Relaxed structures from a DFT study of Ga on Si's site near the interface of Si3N4 on the polar faces of GaN

They can include metastable forms and reference structures, such as a clean host or a free molecule. Learned potentials proposed many of the starting structures, and made any amorphous part.

A periodic cell (Ga76H21N146Si49, charge +1), relaxed in r2SCAN:
292
Lattice="11.4786 0 0 -0.4415 11.4701 0 -0.2932 -0.2245 23.9293" pbc="T T T"
H 7.218 10.314 0.052
N 10.159 1.222 0.45
N 0.019 6.6 0.543
N 9.166 4.398 0.702
N 1.688 0.42 0.845
N 6.996 1.959 0.791
N 3.852 2.691 0.827
N 0.751 3.552 0.848
N 6.096 4.968 0.754
N 3.048 5.765 0.85
N 10.536 9.625 0.787
N 8.288 7.347 0.929
N 5.25 8.078 0.922
N 2.16 8.845 0.874
N 4.308 11.12 0.881
N 7.408 10.404 1.037
Ga 8.735 2.494 1.269
Ga 10.121 7.828 1.345
Ga 9.23 10.96 1.323
Ga 0.398 1.663 1.37
Ga 5.694 3.159 1.422
Ga 10.94 4.863 1.432
Ga 4.731 6.262 1.426
Ga 1.773 7.018 1.365
Ga 0.837 10.17 1.404
Ga 6.539 0.285 1.499
Ga 3.353 0.906 1.509
Ga 2.582 4.075 1.455
Ga 7.821 5.558 1.456
Ga 3.902 9.332 1.538
Ga 6.99 8.609 1.574
N 0.346 1.736 3.34
N 8.787 2.502 3.276
N 10.956 4.827 3.345
N 10.096 7.841 3.307
N 9.212 10.935 3.3
N 6.532 0.203 3.433
N 3.46 0.953 3.437
N 5.648 3.257 3.372
N 2.564 3.997 3.397
N 7.859 5.545 3.375
N 4.802 6.314 3.389
N 1.682 7.081 3.351
N 3.903 9.364 3.446
N 0.804 10.122 3.373
N 6.993 8.612 3.475
Ga 1.666 0.447 4.004
Ga 10.081 1.233 3.994
Ga 7.008 2.001 3.983
Ga 3.893 2.741 4.04
Ga 0.796 3.507 3.994
Ga 9.198 4.268 3.984
Ga 6.091 5.029 4.025
Ga 3.012 5.801 3.984
Ga -0.063 6.598 4.014
Ga 8.342 7.33 4.015
Ga 2.109 8.855 4.026
Ga 10.518 9.641 3.975
Ga 7.452 10.424 4.019
Ga 5.223 8.078 4.069
Ga 4.338 11.16 4.072
N 6.998 1.994 5.945
N 0.799 3.515 5.947
N 9.201 4.277 5.934
N 3.011 5.804 5.945
N 10.511 9.646 5.932
N 1.675 0.462 5.966
N 10.079 1.227 5.954
N 3.894 2.751 5.983
N 6.105 5.034 5.964
N -0.082 6.582 5.958
N 8.33 7.342 5.954
N 5.219 8.094 5.999
N 2.118 8.874 5.971
N 7.443 10.415 5.966
N 4.336 11.165 6.007
Ga 6.553 0.212 6.604
Ga 3.438 0.971 6.614
Ga 0.365 1.74 6.614
Ga 8.755 2.498 6.59
Ga 5.663 3.249 6.6
Ga 2.563 4.025 6.598
Ga 10.966 4.79 6.586
Ga 7.873 5.555 6.566
Ga 4.772 6.299 6.597
Ga 1.696 7.082 6.581
Ga 10.086 7.876 6.594
Ga 6.998 8.625 6.576
Ga 3.885 9.374 6.602
Ga 0.792 10.151 6.605
Ga 9.204 10.915 6.607
N 8.75 2.505 8.543
N 10.975 4.793 8.54
N 7.868 5.571 8.505
N 4.776 6.294 8.543
N 1.695 7.085 8.52
N 10.085 7.905 8.542
N 6.99 8.633 8.519
N 3.885 9.368 8.54
N 6.541 0.204 8.566
N 3.441 0.978 8.563
N 0.373 1.743 8.58
N 5.658 3.245 8.55
N 2.563 4.022 8.556
N 0.797 10.156 8.569
N 9.2 10.918 8.566
Ga 9.191 4.308 9.133
Ga -0.079 6.605 9.124
Ga 8.316 7.357 9.13
Ga 5.226 8.091 9.119
Ga 1.694 0.459 9.236
Ga 10.079 1.235 9.184
Ga 6.988 1.988 9.188
Ga 3.886 2.758 9.209
Ga 0.818 3.522 9.234
Ga 6.118 5.026 9.154
Ga 2.998 5.806 9.18
Ga 2.119 8.862 9.17
Ga 7.432 10.401 9.185
Ga 4.309 11.155 9.163
Ga 10.527 9.678 9.253
N -0.101 6.643 11.045
N 10.065 1.248 11.127
N 9.181 4.348 11.062
N 6.127 5.001 11.11
N 2.988 5.816 11.126
N 8.315 7.378 11.052
N 5.236 8.066 11.054
N 2.124 8.838 11.113
N 4.274 11.115 11.105
N 1.706 0.456 11.194
N 6.994 1.977 11.163
N 3.889 2.769 11.167
N 0.814 3.54 11.24
N 7.42 10.399 11.161
N 10.531 9.736 11.279
Ga 6.472 0.17 11.705
Ga 8.781 2.566 11.698
Ga 5.659 3.233 11.75
Ga 10.945 4.876 11.651
Ga 7.855 5.624 11.735
Ga 4.781 6.281 11.671
Ga 10.057 7.906 11.738
Ga 6.976 8.595 11.714
Ga 3.904 9.301 11.673
Ga 0.354 1.716 11.832
Ga 1.641 7.062 11.75
Ga 9.13 11 11.829
Ga 3.465 0.972 11.851
Ga 2.596 4.066 11.9
Ga 0.9 10.14 11.878
H 3.656 1.104 13.42
H 0.271 1.477 13.378
N 6.171 0.068 13.558
N 9.052 2.926 13.551
N 10.79 5.224 13.593
N 4.993 6.165 13.566
N 9.928 7.833 13.647
N 6.936 8.3 13.624
N 8.062 5.743 13.671
N 1.344 7.178 13.675
N 3.999 8.727 13.666
N 1.548 9.921 13.745
N 2.958 4.308 13.777
N 9.101 -0.028 13.931
N 5.615 3.189 13.891
H -0.002 4.566 13.995
H 6.581 3.499 14.065
Si 9.173 4.557 14.096
H 4.196 9.664 14.053
Si 8.337 7.407 14.185
Si 5.411 7.676 14.193
Si 4.545 4.727 14.317
Si -0.261 6.868 14.254
Si 2.289 8.449 14.291
H 0.517 2.633 14.429
H 9.379 10.895 14.439
Si 5.755 1.42 14.581
Si 7.031 11.184 14.612
Si 8.967 1.687 14.71
N 0.596 3.39 15.116
Si 1.006 10.606 15.134
Si 2.19 3.952 15.246
N 7.382 1.399 15.294
N 1.618 0.763 15.581
N 10.836 10.531 15.697
N 9.25 4.249 15.758
N 4.793 0.618 15.905
N 10.217 1.752 15.95
N 3.372 2.791 15.866
N 5.436 7.819 15.906
N 8.354 7.826 15.909
N 4.673 4.961 16.041
N -0.415 6.826 16.005
N 6.685 10.256 15.981
N 2.453 8.469 16.06
Si 3.138 1.195 16.249
Si 10.696 3.416 16.166
Si -0.015 0.669 16.335
H 9.091 5.025 16.39
N 1.957 5.319 16.37
Si 6.906 8.602 16.481
N 1.642 9.664 16.575
H 6.661 2.375 16.841
Si 4.605 3.472 16.872
Si 9.762 7.595 16.9
Si 4.056 8.192 16.894
Si 5.377 11.003 16.902
Si 0.503 5.809 17.148
Si 3.429 5.457 17.202
Si -0.066 9.949 17.24
N 5.959 2.704 17.519
N 4.373 9.746 17.46
N -0.345 4.224 17.585
H 6.848 6.033 17.796
N 0.14 0.145 18.031
N 2.761 1.145 17.96
N 10.383 8.885 17.959
H 1.807 0.758 18.087
N 9.433 6.425 18.084
N 3.89 6.836 18.074
H 9.098 2.054 18.228
N 3.576 4 18.18
N 7.008 8.827 18.187
N 6.732 0.263 18.309
N 0.63 6.773 18.605
Ga 3.014 10.149 18.62
Si 7.954 6.014 18.77
Si 6.082 1.75 18.948
Si 2.874 2.63 18.899
N 9.801 2.163 18.96
Si 10.117 3.883 19.019
Si 7.324 10.423 18.967
Si 10.479 0.646 19.388
N 8.433 4.467 19.357
Si 10.598 6.492 19.39
N 9.003 10.717 19.419
N 2.014 8.926 19.721
Si 10.1 9.306 19.667
N 4.266 2.025 19.826
Si 4.224 6.266 19.807
Si 6.469 8.174 19.762
N 1.608 2.975 20.028
N 11.026 4.917 20.05
Si 1.578 7.29 19.997
N 4.164 10.743 20.044
N 5.415 4.895 20.134
N 7.465 6.848 20.225
N 6.585 2.591 20.348
N 2.561 5.859 20.298
N 9.872 7.755 20.308
N 4.855 7.842 20.366
N 6.737 9.735 20.38
Si 7.175 4.204 20.469
N 2.173 0.265 20.639
Si 1.226 4.628 20.621
Si 5.005 3.32 20.732
Si 3.869 0.574 20.763
N -0.182 9.898 20.851
Si 1.57 10.017 20.993
N 11.002 1.004 21.103
Si 1.18 1.57 21.1
Si 4.436 9.399 21.12
H -0.584 10.724 21.297
Si 8.677 7.343 21.48
N 0.649 7.308 21.582
H 0.079 8.155 21.559
Si 7.212 10.021 21.972
N 8.347 0.227 22.196
N 7.336 4.379 22.207
N 2.929 9.676 22.161
N 4.5 3.557 22.343
N 0.794 4.779 22.32
N 9.549 5.982 22.343
N 4.165 0.886 22.424
N 8.155 8.662 22.389
Si 9.779 1.247 22.516
N 10.094 3.02 22.536
H 5.351 6.084 22.547
N 5.438 9.998 22.479
H 7.571 0.767 22.604
N 1.683 2.256 22.588
Si -0.17 6.18 22.659
Si 8.955 4.389 22.868
Si 5.732 4.718 22.945
Si 3.439 2.331 23.047
Si 0.377 3.323 23.061
Si 4.008 10.78 23.095
H 10.186 9.388 23.694
H 4.99 7.93 23.834
H 1.981 8.666 23.784
H 7.936 7.319 23.85

A periodic cell (Ga76H21N146Si49, charge +1), relaxed in r2SCAN:
292
Lattice="11.4786 0 0 -0.4415 11.4701 0 -0.2932 -0.2245 23.9293" pbc="T T T"
H 7.221 10.317 0.031
N 10.16 1.226 0.45
N 0.018 6.613 0.567
N 9.172 4.397 0.694
N 6.992 1.964 0.797
N 3.838 2.719 0.846
N 6.123 4.979 0.758
N 2.168 8.856 0.832
N 10.539 9.63 0.781
N 4.312 11.104 0.813
N 1.688 0.437 0.874
N 0.753 3.559 0.851
N 3.048 5.775 0.89
N 8.297 7.354 0.928
N 5.26 8.082 0.891
N 7.416 10.406 1.017
Ga 8.734 2.496 1.262
Ga 9.231 10.967 1.319
Ga 0.388 1.681 1.376
Ga 5.695 3.172 1.415
Ga 10.937 4.867 1.435
Ga 4.758 6.266 1.413
Ga 1.768 7.037 1.374
Ga 10.124 7.838 1.356
Ga 0.838 10.172 1.387
Ga 6.538 0.278 1.472
Ga 3.384 0.909 1.474
Ga 2.572 4.074 1.475
Ga 7.839 5.56 1.461
Ga 3.916 9.341 1.498
Ga 6.996 8.616 1.559
N 0.356 1.74 3.344
N 8.796 2.504 3.274
N 10.965 4.83 3.349
N 10.105 7.848 3.313
N 9.222 10.938 3.296
N 6.537 0.201 3.415
N 3.473 0.952 3.414
N 5.655 3.261 3.37
N 2.569 4.005 3.411
N 7.873 5.55 3.379
N 4.812 6.318 3.378
N 1.692 7.09 3.351
N 3.91 9.366 3.414
N 0.816 10.126 3.357
N 7.002 8.614 3.462
Ga 1.682 0.451 3.996
Ga 10.089 1.236 3.996
Ga 7.015 2 3.971
Ga 3.904 2.739 4.034
Ga 0.801 3.51 4.005
Ga 9.207 4.268 3.988
Ga 6.102 5.031 4.021
Ga 3.024 5.809 3.988
Ga -0.054 6.602 4.018
Ga 8.35 7.336 4.016
Ga 2.124 8.864 4.022
Ga 10.531 9.648 3.976
Ga 7.46 10.427 4.01
Ga 5.231 8.085 4.057
Ga 4.347 11.159 4.061
N 7.011 1.993 5.936
N 9.217 4.277 5.935
N 3.025 5.807 5.947
N 10.533 9.651 5.932
N 1.691 0.46 5.962
N 10.097 1.227 5.956
N 3.906 2.748 5.98
N 0.813 3.512 5.956
N 6.118 5.036 5.96
N -0.062 6.585 5.962
N 8.347 7.346 5.954
N 5.231 8.097 5.988
N 2.133 8.878 5.967
N 7.46 10.417 5.958
N 4.347 11.164 6
Ga 6.566 0.212 6.597
Ga 3.45 0.969 6.621
Ga 0.383 1.734 6.625
Ga 8.768 2.496 6.589
Ga 5.678 3.248 6.595
Ga 2.58 4.027 6.601
Ga 10.982 4.791 6.59
Ga 7.888 5.557 6.563
Ga 4.789 6.302 6.597
Ga 1.715 7.088 6.59
Ga 10.107 7.881 6.596
Ga 7.01 8.627 6.572
Ga 3.9 9.374 6.607
Ga 0.812 10.154 6.619
Ga 9.221 10.915 6.609
N 8.767 2.502 8.54
N 5.674 3.242 8.546
N 10.999 4.794 8.541
N 7.887 5.57 8.5
N 4.796 6.291 8.542
N 1.725 7.091 8.531
N 10.117 7.91 8.544
N 7.008 8.632 8.513
N 3.903 9.362 8.544
N 6.558 0.2 8.557
N 3.453 0.974 8.574
N 0.397 1.734 8.596
N 2.584 4.022 8.559
N 0.824 10.155 8.588
N 9.224 10.916 8.567
Ga 9.212 4.306 9.126
Ga -0.049 6.606 9.128
Ga 8.344 7.36 9.116
Ga 5.247 8.086 9.126
Ga 10.095 1.233 9.194
Ga 7.003 1.984 9.185
Ga 3.905 2.756 9.214
Ga 0.839 3.52 9.239
Ga 6.138 5.023 9.154
Ga 3.023 5.804 9.189
Ga 2.143 8.864 9.206
Ga 7.454 10.402 9.179
Ga 4.328 11.148 9.163
Ga 1.715 0.45 9.276
Ga 10.553 9.684 9.277
N -0.054 6.64 11.048
N 8.36 7.382 11.032
N 10.078 1.253 11.134
N 9.209 4.348 11.05
N 6.154 4.992 11.108
N 3.02 5.805 11.14
N 5.266 8.047 11.059
N 7.445 10.4 11.147
N 4.291 11.104 11.099
N 7.005 1.967 11.155
N 3.906 2.765 11.176
N 0.839 3.536 11.243
N 2.161 8.837 11.159
N 1.731 0.438 11.26
N 10.565 9.749 11.309
Ga 10.969 4.876 11.648
Ga 6.491 0.158 11.699
Ga 8.786 2.572 11.694
Ga 7.885 5.631 11.709
Ga 4.812 6.261 11.693
Ga 10.104 7.906 11.727
Ga 7.015 8.594 11.691
Ga 3.953 9.29 11.714
Ga 5.683 3.225 11.765
Ga 1.682 7.056 11.779
Ga 3.504 0.966 11.854
Ga 0.363 1.718 11.85
Ga 2.615 4.059 11.909
Ga 9.14 11.009 11.861
Ga 0.94 10.11 11.982
H 3.799 1.125 13.439
H 0.231 1.531 13.393
N 6.123 -0.014 13.534
N 8.952 2.963 13.547
N 10.803 5.208 13.585
N 8.09 5.785 13.63
N 5.02 6.111 13.599
N 10.013 7.824 13.631
N 7.005 8.292 13.584
N 1.413 7.126 13.705
N 4.092 8.706 13.684
N 2.969 4.296 13.812
N 9.044 0.009 13.909
N 5.592 3.139 13.866
N 1.557 9.802 13.917
H -0.008 4.538 13.997
H 6.567 3.383 14.081
Si 9.159 4.58 14.081
H 4.289 9.643 14.07
Si 8.415 7.427 14.151
Si 5.516 7.628 14.186
Si -0.206 6.839 14.267
Si 4.592 4.655 14.364
Si 2.421 8.336 14.409
Si 5.62 1.322 14.55
H 0.458 2.663 14.452
H 9.345 10.986 14.472
Si 6.991 11.169 14.594
Si 8.848 1.718 14.698
N 0.561 3.405 15.152
Si 0.854 10.547 15.229
N 7.267 1.369 15.267
Si 2.175 3.912 15.276
N 1.52 0.762 15.499
N 10.611 10.655 15.636
N 3.347 2.725 15.838
N 9.216 4.339 15.75
N 4.678 0.463 15.89
N 10.104 1.845 15.904
N 5.73 7.629 15.893
N 8.489 7.85 15.862
N 6.646 10.175 15.915
N -0.364 6.79 16.026
N 2.884 7.942 16.033
N 4.724 4.811 16.098
Si 10.621 3.465 16.176
Si -0.113 0.791 16.268
Si 3.02 1.146 16.258
H 9.053 5.129 16.361
N 1.971 5.261 16.412
Si 7.056 8.578 16.445
N 1.19 9.924 16.807
Si 9.814 7.571 16.912
Si 4.382 7.916 16.861
Si 5.326 10.867 16.886
Si 4.526 3.32 16.974
H 6.415 2.045 17.083
Si 3.471 5.393 17.215
Si 0.51 5.762 17.181
Si -0.419 10.168 17.255
N 4.351 9.546 17.459
N 11.092 4.204 17.62
N 5.657 2.312 17.718
H 6.824 6.034 17.836
Ga 2.468 9.154 17.793
N 2.578 1.323 17.911
N -0.152 0.29 17.991
N 10.268 8.908 17.967
N 9.412 6.412 18.097
N 4.059 6.708 18.105
N 6.85 0.109 18.186
N 3.484 3.982 18.195
N 7.093 8.755 18.163
H 1.945 0.618 18.27
H 8.747 2.126 18.648
N 0.625 6.749 18.626
Si 7.935 5.979 18.799
Si 2.673 2.697 18.936
Si 7.373 10.348 18.898
N 9.65 2.194 19.111
Si 10.067 3.874 19.054
Si 5.878 1.238 19.168
N 8.36 4.412 19.343
Si 10.364 0.672 19.415
Si 10.577 6.496 19.385
N 8.979 10.666 19.522
N 2.082 8.806 19.604
Si 6.502 8.117 19.729
Si 10.114 9.291 19.685
Si 4.267 6.274 19.836
N 4.96 -0.123 19.972
N 1.321 2.999 19.985
N 3.847 2.245 20.085
N 10.944 4.955 20.083
Si 1.588 7.24 20.059
N 5.423 4.886 20.157
N 2.565 5.828 20.315
N 7.503 6.851 20.251
N 9.907 7.747 20.333
N 4.894 7.913 20.296
N 6.642 9.739 20.335
N 6.396 2.46 20.354
Si 7.116 4.022 20.437
N 2.132 0.288 20.551
Si 1.137 4.624 20.635
Si 4.887 3.351 20.748
N -0.081 9.879 20.732
Si 1.678 10.036 20.746
Si 3.769 0.703 20.817
Si 4.772 9.708 20.856
N 10.978 0.942 21.137
Si 1.125 1.576 21.075
H -0.457 10.715 21.195
Si 8.696 7.352 21.485
N 0.677 7.332 21.643
H 0.148 8.205 21.596
N 3.14 9.88 21.793
Si 7.269 10.081 21.931
N 8.363 0.274 22.161
N 7.351 4.28 22.175
N 0.765 4.803 22.342
N 8.211 8.728 22.331
N 4.498 3.633 22.402
N 9.534 5.999 22.376
N 5.547 10.144 22.435
H 7.568 0.797 22.55
N 4.095 0.945 22.485
Si 9.796 1.25 22.508
N 10.11 3.021 22.533
N 1.667 2.278 22.56
H 5.488 6.112 22.555
Si -0.185 6.204 22.689
Si 8.954 4.376 22.849
Si 5.777 4.715 22.939
Si 4.073 10.838 23.002
Si 3.426 2.4 23.057
Si 0.367 3.33 23.061
H 1.941 8.629 23.74
H 10.172 9.387 23.689
H 7.951 7.287 23.847
H 5.006 7.917 23.8

A periodic cell (Ga76H21N146Si49, net moment 1 μB), relaxed in r2SCAN:
292
Lattice="11.4786 0 0 -0.4415 11.4701 0 -0.2932 -0.2245 23.9293" pbc="T T T"
H 7.212 10.317 0.052
N 10.154 1.218 0.454
N 0.003 6.59 0.56
N 9.155 4.393 0.704
N 6.089 4.969 0.749
N 6.992 1.961 0.796
N 3.846 2.691 0.824
N 10.53 9.62 0.785
N 1.683 0.418 0.857
N 0.74 3.546 0.856
N 3.039 5.763 0.855
N 8.279 7.346 0.93
N 5.243 8.08 0.917
N 2.153 8.842 0.876
N 4.31 11.127 0.883
N 7.402 10.405 1.037
Ga 8.734 2.49 1.263
Ga 10.111 7.824 1.344
Ga 9.224 10.96 1.316
Ga 0.39 1.659 1.371
Ga 5.688 3.16 1.413
Ga 2.573 4.07 1.448
Ga 10.928 4.857 1.434
Ga 4.725 6.263 1.416
Ga 1.762 7.016 1.36
Ga 0.831 10.166 1.4
Ga 6.534 0.286 1.497
Ga 3.352 0.907 1.503
Ga 7.813 5.557 1.45
Ga 3.897 9.337 1.528
Ga 6.983 8.61 1.568
N 0.342 1.733 3.342
N 8.783 2.5 3.276
N 10.95 4.823 3.347
N 1.677 7.079 3.35
N 10.091 7.84 3.307
N 9.209 10.933 3.297
N 6.531 0.203 3.433
N 3.458 0.952 3.434
N 5.644 3.256 3.368
N 2.56 3.994 3.393
N 7.854 5.544 3.372
N 4.8 6.313 3.383
N 3.9 9.364 3.439
N 0.8 10.119 3.372
N 6.989 8.611 3.471
Ga 1.663 0.446 3.997
Ga 10.077 1.231 3.992
Ga 7.005 2.002 3.978
Ga 3.891 2.74 4.034
Ga 0.792 3.505 3.991
Ga 9.192 4.265 3.982
Ga 6.087 5.028 4.019
Ga 3.009 5.799 3.974
Ga -0.068 6.596 4.01
Ga 8.336 7.328 4.01
Ga 2.107 8.853 4.019
Ga 10.514 9.639 3.971
Ga 7.45 10.423 4.014
Ga 5.219 8.078 4.062
Ga 4.336 11.159 4.065
N 6.997 1.993 5.942
N 0.798 3.514 5.943
N 9.199 4.275 5.932
N 3.011 5.801 5.936
N 8.328 7.339 5.949
N 10.509 9.645 5.927
N 1.674 0.461 5.96
N 10.076 1.225 5.952
N 3.894 2.75 5.978
N 6.104 5.032 5.959
N -0.085 6.58 5.953
N 5.22 8.092 5.992
N 2.118 8.872 5.964
N 7.443 10.414 5.961
N 4.337 11.165 6.001
Ga 6.553 0.211 6.601
Ga 3.438 0.971 6.608
Ga 0.363 1.738 6.609
Ga 8.753 2.496 6.591
Ga 5.663 3.248 6.598
Ga 2.563 4.023 6.594
Ga 10.964 4.787 6.583
Ga 7.872 5.554 6.565
Ga 4.772 6.297 6.59
Ga 1.696 7.078 6.571
Ga 10.084 7.875 6.588
Ga 6.998 8.624 6.572
Ga 3.887 9.374 6.594
Ga 0.791 10.15 6.597
Ga 9.203 10.913 6.605
N 8.751 2.504 8.542
N 5.661 3.244 8.547
N 2.564 4.019 8.549
N 10.974 4.789 8.534
N 7.869 5.569 8.502
N 4.78 6.29 8.533
N 1.696 7.078 8.506
N 10.086 7.903 8.534
N 6.996 8.633 8.513
N 3.891 9.368 8.527
N 6.545 0.204 8.561
N 3.444 0.978 8.554
N 0.371 1.743 8.572
N 0.798 10.153 8.556
N 9.2 10.917 8.562
Ga 9.192 4.306 9.137
Ga -0.079 6.601 9.114
Ga 8.32 7.355 9.13
Ga 5.232 8.088 9.109
Ga 1.696 0.459 9.223
Ga 10.08 1.232 9.187
Ga 6.989 1.987 9.191
Ga 3.889 2.756 9.209
Ga 0.819 3.521 9.233
Ga 6.121 5.025 9.158
Ga 3.002 5.803 9.172
Ga 2.123 8.857 9.15
Ga 10.527 9.676 9.25
Ga 7.434 10.401 9.188
Ga 4.313 11.155 9.159
N -0.102 6.636 11.03
N 5.25 8.063 11.036
N 10.066 1.245 11.128
N 9.184 4.346 11.064
N 6.134 5 11.111
N 2.995 5.813 11.113
N 8.323 7.376 11.05
N 2.136 8.829 11.08
N 4.281 11.117 11.096
N 1.708 0.458 11.169
N 6.997 1.978 11.163
N 3.892 2.768 11.163
N 0.818 3.538 11.234
N 7.422 10.401 11.163
N 10.532 9.734 11.266
Ga 6.474 0.172 11.716
Ga 8.785 2.566 11.707
Ga 10.949 4.874 11.657
Ga 7.861 5.625 11.748
Ga 4.786 6.284 11.669
Ga 1.641 7.059 11.725
Ga 10.066 7.904 11.739
Ga 6.984 8.593 11.716
Ga 3.915 9.298 11.651
Ga 3.461 0.967 11.848
Ga 0.36 1.711 11.829
Ga 5.661 3.232 11.759
Ga 9.135 10.997 11.84
Ga 2.6 4.067 11.899
Ga 0.912 10.136 11.851
H 3.629 1.099 13.41
H 0.288 1.464 13.37
N 6.173 0.085 13.567
N 9.059 2.925 13.555
N 10.803 5.219 13.596
N 5.004 6.174 13.561
N 1.347 7.169 13.637
N 9.946 7.831 13.644
N 6.955 8.3 13.62
N 4.031 8.737 13.616
N 8.079 5.748 13.682
N 1.558 9.914 13.672
N 2.958 4.329 13.769
N 9.104 -0.036 13.946
N 5.62 3.198 13.885
H 0.007 4.557 14.001
H 4.206 9.671 14.018
H 6.586 3.508 14.058
Si 9.187 4.555 14.106
Si 8.357 7.419 14.199
Si 5.427 7.686 14.192
Si 2.318 8.435 14.226
Si 4.548 4.737 14.315
Si -0.242 6.868 14.259
H 0.539 2.609 14.459
H 9.373 10.884 14.466
Si 5.758 1.431 14.605
Si 7.027 11.197 14.633
Si 8.983 1.689 14.724
N 0.61 3.382 15.125
Si 0.974 10.539 15.088
Si 2.198 3.962 15.245
N 7.391 1.413 15.301
N 1.636 0.701 15.568
N 3.396 2.804 15.83
N 9.268 4.245 15.766
N 10.859 10.502 15.778
N 4.787 0.631 15.916
N 10.238 1.742 15.944
N 5.455 7.832 15.904
N 8.383 7.866 15.915
N 4.677 4.977 16.034
N -0.399 6.826 16.01
N 2.549 8.392 15.955
N 6.663 10.269 15.994
Si 3.116 1.215 16.244
Si 10.711 3.401 16.181
N 1.543 9.419 16.332
Si -0.004 0.638 16.367
H 9.123 5.028 16.393
N 1.957 5.316 16.374
Si 6.918 8.619 16.485
H 6.659 2.386 16.847
Si 4.6 3.486 16.868
Si 9.808 7.652 16.91
Si 4.069 8.206 16.892
Si 5.334 10.994 16.924
Si 3.435 5.479 17.195
Si 0.508 5.808 17.164
Si 0.136 9.935 17.334
N 5.955 2.72 17.52
N 4.305 9.761 17.481
N -0.344 4.226 17.599
H 6.858 6.063 17.782
N 2.685 1.303 17.917
N 10.466 8.905 17.991
N 0.133 0.229 18.064
H 1.793 0.821 18.125
N 9.446 6.464 18.081
N 3.896 6.847 18.078
N 3.59 4.037 18.179
N 6.997 8.837 18.188
N 6.714 0.266 18.318
H 8.992 2.089 18.334
N 0.652 6.762 18.632
Ga 2.843 10.164 18.607
Si 7.964 6.046 18.757
Si 6.064 1.755 18.945
Si 2.856 2.687 18.899
N 9.76 2.191 18.996
Si 10.106 3.899 19.026
Si 7.327 10.433 18.968
N 8.424 4.493 19.344
Si 10.472 0.67 19.37
Si 10.602 6.513 19.395
N 9.006 10.729 19.416
Si 10.118 9.321 19.667
N 4.253 2.035 19.82
Si 4.22 6.269 19.808
Si 6.458 8.185 19.768
N 2.106 8.832 19.863
N 4.125 10.723 20.04
N 1.602 2.988 20.052
N 5.413 4.899 20.142
N 11.011 4.93 20.065
Si 1.584 7.25 20.066
N 7.464 6.859 20.22
N 6.582 2.601 20.34
N 2.567 5.827 20.332
N 9.872 7.769 20.323
N 4.86 7.832 20.388
N 6.752 9.739 20.378
Si 7.161 4.224 20.453
Si 1.212 4.622 20.639
N 2.167 0.263 20.662
Si 3.863 0.57 20.749
Si 5.002 3.318 20.732
N -0.17 9.896 20.861
Si 1.579 10.002 21.017
N 10.994 1.004 21.109
Si 1.175 1.566 21.103
Si 4.367 9.383 21.111
H -0.555 10.75 21.271
Si 8.667 7.35 21.479
N 0.63 7.284 21.629
H 0.084 8.146 21.593
Si 7.191 10.013 21.973
N 8.339 0.22 22.205
N 7.324 4.38 22.202
N 2.914 9.684 22.216
N 4.493 3.559 22.343
N 0.772 4.771 22.338
N 4.169 0.893 22.418
N 9.528 5.98 22.357
N 8.131 8.652 22.407
Si 9.773 1.241 22.502
N 10.078 3.014 22.545
N 5.424 9.987 22.47
H 7.564 0.765 22.608
N 1.673 2.251 22.6
H 5.342 6.09 22.551
Si -0.199 6.165 22.675
Si 8.939 4.384 22.865
Si 5.723 4.721 22.934
Si 3.433 2.329 23.04
Si 0.363 3.311 23.067
Si 4.013 10.789 23.091
H 10.181 9.383 23.692
H 4.987 7.939 23.829
H 1.979 8.672 23.785
H 7.93 7.327 23.85
